According to DD-RSH-CAM, a substitutional Cu impurity at the Ge site (Cu_Ge) in triclinic ordered GeSe0.25S0.75 (P-1) (ordered alloy, host site 2i (neighbors: 2 × S, 1 × Se, ⟨d⟩ = 2.48 Å)) has a distance between Cu and its nearest neighbor S in the 0 charge state of 2.25 Å, a Cu displacement from the ideal lattice site, charge state 0 of 0.71 Å, a distance between Cu and its nearest neighbor S in the -1 charge state of 2.29 Å and a Cu displacement from the ideal lattice site, charge state -1 of 0.78 Å.